gaseous SiF3, name: silicon trifluoride by ωB97X-D3(BJ) -> zero-point energy 0.230 eV
polar Pca2_1 Hf$_{0.5}$Zr$_{0.5}$O$_2$(111) slab between the (0001) faces of two ruthenium electrodes shorted together, 6 cation planes thick, ordered alloy, hcp Ru strained to fit the film, abrupt single-domain model, polarization counted from cubic fluorite, with Si in place of all the outermost cations at its top interface, polarized away from the top interface by TASK on r2SCAN+rVV10 geometries (remark: not checked against measurements; the film became distorted at an interface) -> shift in the top-electrode electron injection barrier, referenced to the stoichiometric interface -0.08 eV
gaseous Mo(CH3)I3 by ωB97M-V//ωB97X-D3(BJ) (remark: the singlet is spin-contaminated, so the true gap may be twice this) -> S–T gap (E$_{singlet}$ − E$_{triplet}$) 36.2 kJ/mol
clean CoSi$_2$(111) surface with Si–Co–Si trilayer termination, N atom (in C6H18N3Sn; bonded to 2 C and Sn, and to Si of the surface; one of 2 alike) of reacted Sn(NMe2)4 (split into C6H18N3Sn (on Co and Si) and C2H6N (on Si)), coverage 0.91 per nm² by RPBE ΔSCF on r2SCAN+rVV10 geometries (remark: not checked against measurements; other products may be lower) -> N 1s BE shift vs. N bonded to 2 C and Sn in Sn(NMe2)4(g) (WF of adsorbate-free surface added) 0.60 eV
gaseous Nb(NtBu)(NEt2), name: (tert-butylimido)(diethylamido)niobium by ωB97M-V//ωB97X-D3(BJ) (remark: a ground state's spin is unsure) -> ground-state spin multiplicity (2S + 1) 3
Al$_{0.75}$Sc$_{0.25}$N with 4.17% cation-site Gd doping in the layered-hexagonal (h-BN-type) phase, layers held planar, stress-free, one quasi-random Al34Sc12Gd2N48 cell by PBEsol (remark: not checked against measurements) -> a 3.429 Å, c-axis lattice parameter 4.308 Å
GaN(0001) surface with spectator H adatoms away from the reaction site, reaction C2H5* → C2H5(g) (desorption of a radical) at a surface Ga atom, H on three top atoms in four, a neighbouring Ga bears H, 1.05 nm² cell by HSE06-D3(BJ)//r2SCAN+rVV10 (remark: not checked against measurements) -> energy change on desorption 3.40 eV
Cl atom loss from gaseous SiCl(SH) to form Si(SH) by ωB97M-V//ωB97X-D3(BJ) (remark: not checked against measurements) -> bond dissociation energy (BDE) at 0 K 4.44 eV
reaction Ru(Me-amd)(CO)2* → Ru(CO)2* + Me-amd* on Ru(10-11), Me-amd: N,N'-dimethylacetamidinate by harmonic transition-state theory on r2SCAN+rVV10//rev-vdW-DF2 (remark: the same calculation in rev-vdW-DF2 missed its lab check on barriers) -> log10 k$_{fwd}$ (s⁻¹) at 200 °C 7.6, log10 k$_{fwd}$ (s⁻¹) at 300 °C 8.6, log10 k$_{fwd}$ (s⁻¹) at 400 °C 9.2, log10 of the reverse reaction rate per site in s⁻¹ at unit coverages and 300 °C 3.2
indium gallium zinc oxide (R3m, rhombohedral), Sb on the Ga site, ordered model, neutral, 1e20 defects/cm³ by r2SCAN + T-matrix and Boltzmann transport (remark: this method missed its lab check; the real, disordered material conducts heat much less well; rough, as an atom is too loosely held to be harmonic) -> ⟨τ$_{ph}$-def⁻¹⟩ at 0.5 THz 0.50 ns⁻¹, ⟨τ$_{ph}$-def⁻¹⟩ at 1 THz 280 ns⁻¹, ⟨τ$_{ph}$-def⁻¹⟩ at 1.5 THz 17 ns⁻¹, ⟨τ$_{ph}$-def⁻¹⟩ at 2 THz 47 ns⁻¹, ⟨τ$_{ph}$-def⁻¹⟩ at 3 THz 57 ns⁻¹, ⟨τ$_{ph}$-def⁻¹⟩ at 4 THz 54 ns⁻¹
CHNH$_2$* -> CNH$_2$* + H* on IrSi(011) with Si termination, in the b < a < c setting by optB88-vdW//rev-vdW-DF2 (remark: the same calculation in rev-vdW-DF2 missed its lab check) -> activation energy from the adsorbed reactant 1.17 eV
ZrBr4 adsorbed on Si-terminated ZrSi2(021) (axes c < a < b) by rev-vdW-DF2 -> ΔZPE of adsorption 0.02 eV, q$_{Bader}$(ads) -0.39 e, work function shift on adsorption at 1 adsorbate per 0.92 nm² 0.77 eV, ω$_{max}$ of the adsorbate (harmonic) 246 1/cm
isolated slab of 4 cation layers cleaved from bulk rutile SnO$_2$ (P42/mnm) along the (110) plane, at +2% biaxial strain, bare by one-shot HSE06 on r2SCAN+rVV10 orbitals and geometries (remark: not checked against measurements; a one-shot gap may be too wide; the k-mesh can miss a band edge) -> EA (bulk band edge, mean of both faces) 6.49 eV
gaseous MoCl5(NHMe), name: pentachloro(methylamido)molybdenum by ωB97M-V//ωB97X-D3(BJ) (remark: not checked against measurements; the ion is at best metastable) -> ionization energy (adiabatic) 8.97 eV
amorphous TiSi2O6, one H2 molecule, at one cell's lowest site, centred 2.41 Å from the nearest atom of the undisturbed glass, closest contact H to O 2.29 Å, at rest by r2SCAN+rVV10 (remark: a learned potential made the glass) -> ω$_{harm}$ of the guest (highest mode, fixed host) 4220 1/cm, 2nd highest harmonic frequency of the guest (host atoms fixed) 750 1/cm, 3rd highest harmonic eigenfrequency of the guest with the glass immobilised 490 1/cm, ω$_{harm}$ of the guest (4th highest mode, fixed host) 360 1/cm, ω$_{harm}$ of the guest (5th highest mode, fixed host) 290 1/cm, ω$_{harm}$ of the guest (6th highest mode, fixed host) 220 1/cm
alpha-quartz silicon dioxide (P3$_2$21, trigonal), Re on the Si site, charge -1, spin 2, about C2 symmetry, nucleus: Si with 4 O at 1.57 to 1.63 Å, 3.31 Å from the atom with the most spin, mean of 2 alike by DD-PBE0 on HSE06 geometries (remark: the ground state is unsure) -> Voronoi spin population of the atom 0.012 electrons
5-layer stack of WSe2 in AbA BcB AbA BcB CbC stacking, sites lettered from the bottom, anions in capitals by HSE06-D3(BJ) on r2SCAN+rVV10 geometries (remark: not checked against measurements) -> electrostatic potential step Δφ across the slab (vacuum above minus below) -45.4 mV, 2D sheet polarization normal to the plane (positive toward the top) -0.402 pC/m
silicon, Rh substitutional, charge +1 by PBEsol (partly with r2SCAN force constants) + T-matrix (remark: not checked against measurements; from a small supercell, whose images affect the defect strongly) -> ν$_{res}$ for phonon scattering 2.3 THz
Cu$_2$Al$_3$ (P$\bar{3}$m1, trigonal), copper-on-aluminum-site plus aluminum monovacancy pair by r²SCAN (remark: not checked against measurements; its lowest form is Cu vacancy plus 2 × Cu on Al's site; a lower path may exist) -> in-plane migration volume ΔV$_m$ (basal plane) 7.9 Å^3, effective attempt frequency from the Vineyard formula, within the basal plane 0.76 THz, absolute value of the imaginary vibrational frequency at the transition state for diffusion within the basal plane 2.6 THz
gas-phase dissociative ionization e⁻ + Hf(NMe2)(OH) → Hf(OH)⁺ + NMe2 + 2 e⁻ by B2GP-PLYP-D3(BJ)//ωB97X-D3(BJ) (remark: not checked against measurements) -> thermochemical threshold at 0 K 10.48 eV
silicon carbide (P6$_3$mc, hexagonal), IDB* configuration of the (10$\bar{1}$0) inversion domain boundary by r²SCAN (remark: not checked against measurements) -> fault energy per unit area 466 mJ/m²
amorphous In-Ga-Zn-O (In:Ga:Zn = 1:1:2), O atom (bonded to 2 In and 2 Zn; 2.63 Å from the defect) at an O vacancy (charge 0; the missing O was bonded to 2 Ga and 1 Zn; nearest metals Ga at 1.4 Å, Ga at 1.4 Å, Zn at 2.1 Å, In at 3.1 Å and Zn at 3.2 Å) by LAK on r2SCAN geometries (remark: such values missed their lab check; a learned potential made the glass) -> ¹⁷O quadrupole coupling C_Q (eQV_zz/h) 1.83 MHz
ruthenium–tellurium neutral-atom pair in isolation, lowest electronic state found, classical scattering by the repulsive part of the potential, by centre-of-mass energy by scalar-relativistic MP2 (remark: not checked against measurements; far from CCSD(T), as second order isn't enough) -> momentum transfer cross-section σ$_{mt}$ at a collision energy of 100 eV 5.34 Å²
amorphous In-Ga-Zn-O (In:Ga:Zn = 2:1:1), Ga atom (bonded to 4 O at 1.82 to 1.88 Å), defect-free, quenched sample 3 by HSE06 on r2SCAN geometries (remark: such values missed their lab check; a learned potential made the glass) -> nuclear quadrupole coupling constant C_Q of ⁷¹Ga 18.6 MHz